Simulation summary

Pt2 Si3 [No. 194], bismuth replacing silicon (Bi_{Si}) (6-fold site), 16.7% Bi
functional: r2SCAN
density of states N(E) averaged over approximately EF ± 0.4 eV: 0.352 states/eV per atom

Cu4 Ni1 Pt2 [No. 12]
functional: PBEsol
density of states N(E) averaged over approximately EF ± 0.4 eV: 0.643 states/eV per atom

C1 N1 Ti1 Zr1 [No. 160], neutral titanium vacancy (V_{Ti}), 28-atom cell
functional: SG4
density of states N(E) averaged over approximately EF ± 0.4 eV: 0.216 states/eV per atom

P1 Rh4 Si1 [No. 166], antimony replacing phosphorus (Sb_{P}), 1 in 4
functional: LDA
density of states N(E) averaged over approximately EF ± 0.4 eV: 0.607 states/eV per atom

W2Au10Zn3Pd [Amm2]
functional: PBEsol
density of states N(E) averaged over approximately EF ± 0.4 eV: 0.486 states/eV per atom
alloy formation enthalpy from the Fmmm parent compounds WAu₅Pd₂ and WAu₅Zn₂: -21.61 meV atom⁻¹

Al2 Co4 Nb1 Ta1 [No. 123]
functional: optPBE-vdW
density of states N(E) averaged over approximately EF ± 0.4 eV: 0.507 states/eV per atom
spin polarization around the Fermi energy: 11.21 %
highest spin magnetic moment among all atomic sites: 0.988 μ_B

Al1 Au5 [No. 189], neutral aluminum vacancy (V_{Al}), 36-atom cell
functional: PBEsol
density of states N(E) averaged over approximately EF ± 0.4 eV: 0.309 states/eV per atom

MnFeSi2 [P4/mmm], neutral Si-on-Fe antisite, 32-atom cell
functional: LDA
density of states N(E) averaged over approximately EF ± 0.4 eV: 0.645 states/eV per atom

Cu2 Ni1 O4 [No. 70], cobalt replacing nickel (Co_{Ni}), 1 in 4
functional: PBEsol
density of states N(E) averaged over approximately EF ± 0.4 eV: 0.533 states/eV per atom
spin polarization around the Fermi energy: -19.68 %
total magnetic moment per cell: 8.629 μ_B
highest spin magnetic moment among all atomic sites: 2.227 μ_B

Ge2 Ni3 Ti1 [No. 194]
functional: TM
density of states N(E) averaged over approximately EF ± 0.4 eV: 0.707 states/eV per atom

As2 Ba1 Hf1 [No. 194]
functional: PBEsol
density of states N(E) averaged over approximately EF ± 0.4 eV: 0.200 states/eV per atom

La1 O4 Sc2 [No. 141], indium replacing scandium (In_{Sc}), 1 in 8
functional: PBEsol
density of states N(E) averaged over approximately EF ± 0.4 eV: 0.100 states/eV per atom